Computed values

According to r2SCAN+rVV10, Mg2Bi [P4/nmm] has a partial DOS of Bi 6s states at EF per eV and Bi atom of 0.049 and a partial DOS of Bi 6p states at EF per eV and Bi atom of 0.30.
At the DFT-r2SCAN level, rhombohedral InCuPd2Sc4 [R-3m] shows a partial DOS of Sc 3d states at EF per eV and Sc atom of 0.73, a partial DOS of Pd 4d states at EF per eV and Pd atom of 0.20, a partial DOS of Cu 3d states at EF per eV and Cu atom of 0.076, a partial DOS of In 5s states at EF per eV and In atom of 0.041 and a partial DOS of In 5p states at EF per eV and In atom of 0.27.
According to DFT-r2SCAN, Cr3Ge [Pm-3n] has a partial DOS of Cr 3d states at EF per eV and Cr atom of 0.71, a partial DOS of Ge 4s states at EF per eV and Ge atom of 0.026 and a partial DOS of Ge 4p states at EF per eV and Ge atom of 0.13.
At the DFT-r2SCAN level, hexagonal AlNi2Sc [P63/mmc] shows a partial DOS of Sc 3d states at EF per eV and Sc atom of 0.73, a partial DOS of Ni 3d states at EF per eV and Ni atom of 0.69 and a partial DOS of Al 3p states at EF per eV and Al atom of 0.66.
At the DFT-r2SCAN level, orthorhombic In9Pd4Mg11 [Cmmm] shows a partial DOS of Pd 4d states at EF per eV and Pd atom of 0.11, a partial DOS of In 5s states at EF per eV and In atom of 0.098 and a partial DOS of In 5p states at EF per eV and In atom of 0.43.
At the DFT-r2SCAN level, Mg3NbRh4 [I4/mmm] shows a partial DOS of Nb 4d states at EF per eV and Nb atom of 0.54 and a partial DOS of Rh 4d states at EF per eV and Rh atom of 0.23.
According to r2SCAN+rVV10, Hg3Te2Se [Imm2] has a partial DOS of Hg 5d states at EF per eV and Hg atom of 0.001, a partial DOS of Te 5s states at EF per eV and Te atom of 0.00, a partial DOS of Te 5p states at EF per eV and Te atom of 0.011 and a partial DOS of Se 4p states at EF per eV and Se atom of 0.007.
According to DFT-r2SCAN, trigonal Cu7Si2 [P-3m1] has a partial DOS of Cu 3d states at EF per eV and Cu atom of 0.089 and a partial DOS of Si 3p states at EF per eV and Si atom of 0.40.
At the DFT-r2SCAN level, monoclinic Mn2As (dimanganese arsenide) [Pm] shows a partial DOS of Mn 3d states at EF per eV and Mn atom of 0.56, a partial DOS of As 4s states at EF per eV and As atom of 0.010 and a partial DOS of As 4p states at EF per eV and As atom of 0.085.
According to r2SCAN+rVV10, orthorhombic Rb2Cs5OCl [Cmc21] has a partial DOS of O 2p states at EF per eV and O atom of 0.039 and a partial DOS of Cl 3p states at EF per eV and Cl atom of 0.025.
At the DFT-r2SCAN level, rhombohedral Au2PtRhBa6 [R3] shows a partial DOS of Ba 5d states at EF per eV and Ba atom of 0.69, a partial DOS of Rh 4d states at EF per eV and Rh atom of 0.20, a partial DOS of Pt 5d states at EF per eV and Pt atom of 0.086 and a partial DOS of Au 5d states at EF per eV and Au atom of 0.024.
At the DFT-r2SCAN level, tetragonal Cu5Pd2Rh [I4/mmm] shows a partial DOS of Rh 4d states at EF per eV and Rh atom of 1.77, a partial DOS of Pd 4d states at EF per eV and Pd atom of 0.41 and a partial DOS of Cu 3d states at EF per eV and Cu atom of 0.30.
According to DFT-r2SCAN, Ti3RhAl2C [Fd-3m] has a partial DOS of Ti 3d states at EF per eV and Ti atom of 1.01, a partial DOS of Rh 4d states at EF per eV and Rh atom of 0.19, a partial DOS of Al 3p states at EF per eV and Al atom of 0.20 and a partial DOS of C 2p states at EF per eV and C atom of 0.042.
At the DFT-r2SCAN level, Nb6FeIn [Pm-3] shows a partial DOS of Nb 4d states at EF per eV and Nb atom of 0.94, a partial DOS of Fe 3d states at EF per eV and Fe atom of 0.41, a partial DOS of In 5s states at EF per eV and In atom of 0.026 and a partial DOS of In 5p states at EF per eV and In atom of 0.19.
According to DFT-r2SCAN, orthorhombic Pd3NiSb2 [Cmc21] has a partial DOS of Ni 3d states at EF per eV and Ni atom of 0.29, a partial DOS of Pd 4d states at EF per eV and Pd atom of 0.16, a partial DOS of Sb 5s states at EF per eV and Sb atom of 0.053 and a partial DOS of Sb 5p states at EF per eV and Sb atom of 0.28.
At the DFT-r2SCAN level, tetragonal AuPtPd4 [P4/mmm] shows a partial DOS of Pd 4d states at EF per eV and Pd atom of 1.14, a partial DOS of Pt 5d states at EF per eV and Pt atom of 1.39 and a partial DOS of Au 5d states at EF per eV and Au atom of 0.18.